Calculated properties

We ran r²SCAN on TlNbWO6 (R3m) and found that its E_form is -2.2 eV atom⁻¹.
We ran r²SCAN+rVV10 on In3Sn4P3S4 (R3m) and found that its net spin moment is 0.0 μB per atom.